First-principles data

NaLiFe(PO₄)F in Pnma / r2SCAN+U shifted to the HSE06 gap / onset of direct absorption at 1 per μm 4.22 eV / computed onset above band gap 0.66 eV / onset of direct absorption at 10 per μm 7.47 eV / direct absorption at 589 nm 0.00 per μm / efficiency of an ideal solar cell 0.5 μm thick by direct absorption 0.0 %
La2YScO6 in P21/c / r2SCAN shifted to the HSE06 gap / onset of direct absorption at 1 per μm 6.24 eV / computed onset above band gap 0.14 eV / onset of direct absorption at 10 per μm 6.52 eV / direct absorption at 589 nm 0.00 per μm / efficiency of an ideal solar cell 0.5 μm thick by direct absorption 0.0 %
BaPb₂Ti₂O₇ in R32 / r2SCAN shifted to the HSE06 gap / onset of direct absorption at 1 per μm 4.82 eV / computed onset above band gap 0.57 eV / onset of direct absorption at 10 per μm 4.86 eV / direct absorption at 589 nm 0.00 per μm / efficiency of an ideal solar cell 0.5 μm thick by direct absorption 0.0 %
C4H14O6P2Sn in P21/c / r2SCAN+rVV10 shifted to the HSE06 gap / onset of direct absorption at 1 per μm 7.31 eV / computed onset above band gap 0.22 eV / onset of direct absorption at 10 per μm 7.47 eV / direct absorption at 589 nm 0.00 per μm / efficiency of an ideal solar cell 0.5 μm thick by direct absorption 0.0 %
Ca(BF₄)₂ in R-3 / r2SCAN+rVV10 shifted to the HSE06 gap / onset of direct absorption at 1 per μm 11.24 eV / computed onset above band gap 0.24 eV / onset of direct absorption at 10 per μm 11.76 eV / direct absorption at 589 nm 0.00 per μm / efficiency of an ideal solar cell 0.5 μm thick by direct absorption 0.0 %
wolframite-type MgMoO₄ / r2SCAN shifted to the HSE06 gap / onset of direct absorption at 1 per μm 3.96 eV / computed onset above band gap 0.02 eV / onset of direct absorption at 10 per μm 4.29 eV / direct absorption at 589 nm 0.00 per μm / efficiency of an ideal solar cell 0.5 μm thick by direct absorption 0.0 %
C₈H₁₆Cl₂CuHg₂N₈ in P-1 / r2SCAN+rVV10 shifted to the HSE06 gap / onset of direct absorption at 1 per μm 4.80 eV / computed onset above band gap 0.90 eV / onset of direct absorption at 10 per μm 5.89 eV / direct absorption at 589 nm 0.00 per μm / efficiency of an ideal solar cell 0.5 μm thick by direct absorption 0.0 %
Ni₂(SeO₃)(SeO₄) in Cm / r2SCAN+U+rVV10 shifted to the HSE06 gap / onset of direct absorption at 1 per μm 4.98 eV / computed onset above band gap 0.05 eV / onset of direct absorption at 10 per μm 5.16 eV / direct absorption at 589 nm 0.00 per μm / efficiency of an ideal solar cell 0.5 μm thick by direct absorption 0.0 %
Ca2PbI6 in R-3m / r2SCAN+rVV10 shifted to the HSE06 gap / onset of direct absorption at 1 per μm 3.61 eV / computed onset above band gap 0.30 eV / onset of direct absorption at 10 per μm 4.05 eV / direct absorption at 589 nm 0.00 per μm / efficiency of an ideal solar cell 0.5 μm thick by direct absorption 1.2 %
Na₂Ti₃Cl₈ in C2/m / r2SCAN+U shifted to the HSE06 gap / onset of direct absorption at 1 per μm 2.90 eV / computed onset above band gap 0.30 eV / onset of direct absorption at 10 per μm 6.11 eV / direct absorption at 589 nm 0.00 per μm / efficiency of an ideal solar cell 0.5 μm thick by direct absorption 3.8 %
melilite-type Er₂Be₂GeO₇ / r2SCAN shifted to the HSE06 gap (remark: 4f levels left out) / onset of direct absorption at 1 per μm 6.33 eV / computed onset above band gap 0.01 eV / onset of direct absorption at 10 per μm 7.16 eV / direct absorption at 589 nm 0.00 per μm / efficiency of an ideal solar cell 0.5 μm thick by direct absorption 0.0 %
CH₅B₉Br₅Cs in P4/nmm / r2SCAN+rVV10 shifted to the HSE06 gap / onset of direct absorption at 1 per μm 5.26 eV / computed onset above band gap 0.74 eV / onset of direct absorption at 10 per μm 5.47 eV / direct absorption at 589 nm 0.00 per μm / efficiency of an ideal solar cell 0.5 μm thick by direct absorption 0.0 %
ScSnF₅ in C2/c / r2SCAN shifted to the HSE06 gap / onset of direct absorption at 1 per μm 4.84 eV / computed onset above band gap 0.03 eV / onset of direct absorption at 10 per μm 5.00 eV / direct absorption at 589 nm 0.00 per μm / efficiency of an ideal solar cell 0.5 μm thick by direct absorption 0.0 %
RbLuMnS₃ in Cmcm / r2SCAN+rVV10 shifted to the HSE06 gap / onset of direct absorption at 1 per μm 3.41 eV / computed onset above band gap 0.18 eV / onset of direct absorption at 10 per μm 3.54 eV / direct absorption at 589 nm 0.00 per μm / efficiency of an ideal solar cell 0.5 μm thick by direct absorption 1.7 %
Cs₂BaSrF₆ in P2₁/c / r2SCAN shifted to the HSE06 gap / onset of direct absorption at 1 per μm 8.37 eV / computed onset above band gap 0.28 eV / onset of direct absorption at 10 per μm 9.26 eV / direct absorption at 589 nm 0.00 per μm / efficiency of an ideal solar cell 0.5 μm thick by direct absorption 0.0 %
YTiNbO6 in P-31c / r2SCAN shifted to the HSE06 gap / onset of direct absorption at 1 per μm 5.02 eV / computed onset above band gap 0.10 eV / onset of direct absorption at 10 per μm 5.21 eV / direct absorption at 589 nm 0.00 per μm / efficiency of an ideal solar cell 0.5 μm thick by direct absorption 0.0 %